Calculated properties

NiSb2F12 (P-1), (001) surface, ending in F over F, F and Sb, from the bulk band edges by hybrid DFT (HSE06) -> electron affinity 5.58 eV
orthorhombic As4Ba2Sr(101) slab (Fdd2), outermost layer 2 As, subsurface Sr, from the bulk band edges by r2SCAN+rVV10 -> electron affinity 3.14 eV